Compound; Symmetry; Theory; Fe-projected spin moment magnitude from a calculation with spin-orbit coupling [Bohr magnetons]
monoclinic FeRu2Ir3; P21/m; r2SCAN; 3.01